Computed values

At the PET-OMat-S (machine-learned potential) level, Ti5MoRh4 (P4/mmm) shows an atomic volume of 15 Å3/atom.
At the DFT-PBEsol level, La₄WAs₂Te (P2/m) shows a ΔE_f of -0.7 eV/atom.
According to SOGGA, IrCo₃Ni (Imm2) has an average DOS within approximately ±0.4 eV of the Fermi level of 1.312 states/eV per atom and a largest single-site spin moment (m_max) of 1.636 μB.
At the SevenNet-0 (machine-learned potential) level, Ti3VO8 (Immm) (-1.5% biaxial strain in the (100) plane) shows an atomic volume of 10 Å3/atom.
According to PBEsol0, C₇H₃F₂N (P2₁/m) has a computed smallest valence-to-conduction band gap at the same k-point of 5.359 eV.
According to DFT-r2SCAN, MgMnTeO₆ (P312) (remark: not the ground state) has a net magnetic moment μ of 0.3 μ_B/atom.
At the DFT-PBEsol level, CoInAlSe4 (I-4) shows a ΔE_f of -0.4 eV/atom.
According to DFT-PBEsol, Mg₅Co₆Al (Immm) has an atomic volume of 13 Å3/atom.